Formula, System, Functional, Remark, Shortest bond length O-Zr [Å], Longest bond length O-Zr [Å], Bond length O-Al (to the adsorbate) [Å]
monoclinic ZrO2(001) hydroxylated to 7.5 bridged OH groups/nm², "surface O atom (bonded to 2 Zr, and to Al of the adsorbate; 0.2 Å below the adsorbate-free surface's top heavy atom) beside the adsorbed product of the step O-H* + AlMe2Cl → O-AlMeCl* + CH4, at a coverage of 0.93/nm²", r²SCAN+rVV10, the product may have lower forms, 2.04, 2.16, 1.84